Calculated properties

Compound; Space group; System; Functional; Remark; Result
RuCp2 adsorbed on Ru(0001) precovered with 7.5 NH per nm²; -; 1.59 nm² cell; rev-vdW-DF2; "this method missed its lab check on clean surfaces; it binds differently on the clean surface"; weakening of adsorption relative to the clean surface (positive if weaker) 0.35 eV
ZrO2; Pca21; Ru on Zr's site; DD-RSH-CAM; -; "zero-phonon line energy E_ZPL for capture of an electron by the defect with charge 0 3.26 eV; relaxation energy for electron capture in charge state 0 1.09 eV; avg. phonon energy (e⁻ capture at q = 0) 73 meV; lower-bound estimate of the Huang–Rhys parameter S for electron trapping in charge state 0 14.9; classical barrier for nonradiative electron capture in the 0 charge state 1.09 eV; PL peak position for radiative electron capture by the 0 charge state 2.17 eV"